{"compound": "tetragonal (P42/nmc) HfO2 with Ce on 37.5% of the cation sites", "system": "stress-free, one quasi-random Hf20Ce12O64 cell", "method": "DFT (LDA)", "remark": "the same calculation in r2SCAN+rVV10 missed its lab check; the tetragonal cell is distorted, and is tetragonal only on average", "average low-frequency dielectric constant at constant strain": 33.7, "ε_min^S (static, smallest principal value)": 26.0, "middle eigenvalue of the static dielectric tensor at fixed strain": 36.8, "largest principal static ε_r at constant strain": 38.2}
{"compound": "Cl at the Σ11 (332) symmetric tilt grain boundary about [1-10] in bcc Mo", "system": "one solute atom per 0.93 nm²", "method": "DFT-PBEsol", "remark": "the same calculation in r2SCAN missed its lab check", "ΔE_seg for the most stable segregation site, bulk Mo substitutional reference (negative = attractive) [eV]": -1.56}
{"compound": "the gas-phase reaction V(OiPr)4 + H2O → V(OH)(OiPr)3 + iPrOH", "method": "transition-state theory on ωB97M-V//PBE0-D3(BJ)", "remark": "not checked against measurements; the saddle lies below the separated products; the barrier from the reactants' complex may be much higher", "log10 of the reaction frequency per molecule (s⁻¹) in 100 Pa of co-reactant at 200 °C": -0.4, "log10 of the reaction frequency per molecule (s⁻¹) in 100 Pa of co-reactant at 300 °C": 0.1, "log10 of the reaction frequency per molecule (s⁻¹) in 100 Pa of co-reactant at 400 °C": 0.4}
{"compound": "a-In–Ga–Zn–O with cation ratio In:Ga:Zn = 4:2:3", "system": "O atom (neighbours Ga at 1.82 Å (which has 4 O), Zn at 1.99 Å (5 O), In at 2.08 Å (6 O); 3.38 Å from the defect) at an O vacancy (charge 0; the missing O was bonded to 1 In and 2 Ga; nearest metals Ga at 1.5 Å, In at 1.7 Å, Ga at 2.9 Å, In at 3.0 Å and Zn at 3.2 Å), 1 eV broadening, energy scale calibrated to ZnO's measured peak", "method": "LAK with a full core hole on r²SCAN geometries", "remark": "such values missed their lab check; a learned potential made the glass", "O K-edge absorption onset at a cross section of 0.25 Mb [eV]": 531.93, "O K-edge absorption centroid position in the 528–548 eV window [eV]": 538.71, "E_peak (O K-edge XAS, peak 1 of 3) [eV]": 533.7, "position of the 2nd of 3 oxygen K-edge absorption peaks [eV]": 538.5, "energy of the 3rd of 3 absorption maxima at the oxygen K edge [eV]": 540.8}
{"compound": "sapphire (aluminum(III) oxide)", "system": "germanium-vacancy pair (Ge_{Al}–V_{Al}), charge +1, spin 3/2, about C3 symmetry, nucleus: Ge with 6 O at 1.86 to 1.94 Å, part of the defect, 3.82 Å from the atom with the most spin", "method": "DFT-HSE06", "remark": "a state with opposed spins is lower; the ground state is unsure; the isotropic part lacks core polarization", "⁷³Ge principal hyperfine coupling constant of smallest magnitude [MHz]": 0.27, "intermediate-magnitude principal value of the ⁷³Ge hyperfine tensor [MHz]": 0.37, "⁷³Ge A-tensor eigenvalue of largest magnitude [MHz]": 0.37}
{"compound": "borosilicate glass with an atomic ratio B:Si = 4:15 (modeled as Si₃₀B₈O₇₂)", "system": "reaction Si-O + HF → Si-F + H-O of one molecule with one Si-O bond, lowest found in a search over such bonds", "method": "r²SCAN on r²SCAN+rVV10 geometries", "remark": "the same calculation in r2SCAN+rVV10 missed its lab check on reaction energies; the glass is a bond-switching model", "energy of the product minus that of the free molecule plus the empty glass [eV]": -0.92}
{"compound": "V_O defect in the interface region of a-Al₂O₃ on a-InGa₃Zn₂O₈", "system": "1.1 Å into the amorphous InGa3Zn2O8 from interface 1, at a site bonded to 2 Ga + 1 In", "method": "DFT-HSE06", "remark": "one site in one model", "M_tot (spin) for charge state +2 [μ_B]": 0.00, "closest Ga–Ga distance across the vacancy at charge +2 [Å]": 3.66}
{"compound": "gas-phase reaction Zr(NEtMe)4 → Zr(NHMe)(NEtMe)3 + C2H4", "method": "transition-state theory on PBE0-D3(BJ)", "remark": "not checked against measurements", "log10 of the high-pressure-limit unimolecular rate constant k∞ in s⁻¹ at 200 °C": -15.9, "log10 of the high-pressure-limit unimolecular rate constant k∞ in s⁻¹ at 300 °C": -10.8, "log10 of the high-pressure-limit unimolecular rate constant k∞ in s⁻¹ at 400 °C": -7.2}
{"compound": "bare β-Si₃N₄ (0001) surface", "system": "C atom (in C2H5S; bonded to 3 H and C) of reacted EtSH (split into C2H5S (on N and Si) and H (on Si)), coverage 0.67 per nm²", "method": "PBEsol ΔSCF on r²SCAN+rVV10 geometries", "remark": "not checked against measurements; the surface is metastable, as it has a lower form; other products may be lower", "ΔE_B(C 1s) relative to C bonded to 3 H and C in C2H5SH(g) [eV]": -0.19}
{"compound": "SiO2 on Si0.75Ge0.25(001) strained to Si", "system": "Ge atom (bonded to 2 Si at 2.43 to 2.45 Å and 1 Ge at 2.50 Å; 1.8 Å from the defect's centre; 5.9 Å into the Si0.75Ge0.25 from the interface) at a Si vacancy (charge -2; 4.8 Å into the Si0.75Ge0.25 from the interface) in a stack", "method": "r²SCAN ΔSCF on HSE06 geometries", "remark": "atoms' shifts narrowly missed their lab check; one small model of the interface; the alloy is an ordered stand-in", "Ge 2p binding energy minus its average over interior sites of the Si₀.₇₅Ge₀.₂₅ without the defect [eV]": -1.20}
{"compound": "calcium–antimony neutral-atom pair in isolation", "system": "lowest electronic state found, spin-unrestricted", "method": "scalar-relativistic r²SCAN", "difference between the numbers of majority- and minority-spin electrons at 0.7 Å": 3, "difference between the numbers of majority- and minority-spin electrons at 0.8 Å": 3, "difference between the numbers of majority- and minority-spin electrons at 0.9 Å": 3, "difference between the numbers of majority- and minority-spin electrons at 1 Å": 1, "difference between the numbers of majority- and minority-spin electrons at 1.1 Å": 1, "difference between the numbers of majority- and minority-spin electrons at 1.2 Å": 1}
{"compound": "the fcc Ir(111) / about 15 Å of melt-quenched TiN / fcc Ir(111) junction", "system": "the lowest in energy of 3 small samples, listed from the bottom up, close-packed rows parallel, the two leads aligned", "method": "DFT-r2SCAN", "remark": "this method missed its lab check; a learned potential made the glass", "W_sep (rigid) at the weakest rigid cut [J m⁻²]": 3.95, "relaxed W_sep, weakest rigid-cut plane [J m⁻²]": 3.31, "W_sep (rigid), lower Ir to TiN [J m⁻²]": 5.48, "unrelaxed work of separation of the TiN/upper Ir interface [J m⁻²]": 4.50}
{"compound": "gas-phase reaction cyclo[C(CH(CH3)2)CH2CH2C(CH3)CHCH] → cyclo[C(C(CH3)2)CH2CHC(CH3)CHCH] + H2", "method": "transition-state theory on CCSD(T)//PBE0-D3(BJ) with Lindemann falloff", "remark": "the same calculation in ωB97M-V missed its lab check on main-group rates", "log10 k(T, p) in s⁻¹ for T = 300 °C, p = 100 Pa, bath gas N₂": -28.6}
{"compound": "F_i at the Σ3 (111)[1-10] STGB in CsCl-type RuAl", "system": "one solute atom per 0.62 nm²", "method": "DFT-PBEsol", "remark": "not checked against measurements; the fracture surfaces are metastable", "change in ideal work of separation per segregant atom, Rice-Wang thermodynamic model, segregant at its most favourable site on either fracture surface (negative if embrittling) [eV]": -2.67}
{"compound": "gaseous TiOBr2⁻", "system": "doublet, anion of: dibromooxotitanium", "method": "ωB97X-D3(BJ)", "Ti partial atomic charge (Hirshfeld) [e]": 0.27, "O partial atomic charge (Hirshfeld) [e]": -0.51, "Hirshfeld (stockholder) charge of each Br atom [e]": -0.38, "Hirshfeld spin population on the Ti atom": 1.00, "Hirshfeld spin population on the O atom": -0.03, "Hirshfeld spin on each Br": 0.01}
{"compound": "Si(100)-(2×1):H,OH with one of each on every dimer and all OH along the same edge of the row", "system": "Ru atom (in O3Ru; bonded to 3 O, and to Si of the surface) of reacted RuO4 (split into O2Ru (on Si) and 2 × O (on Si)), coverage 0.85 per nm²", "method": "PBEsol ΔSCF on r²SCAN+rVV10 geometries", "remark": "not checked against measurements; other products may be lower; less sure, as electrons probably drifted into a level that the hole pulls down; less sure for a transition metal in a compound", "shift in Ru 3d5/2 core ionisation energy relative to ruthenium attached to 4 O in RuO₄ gas [eV]": -11.20}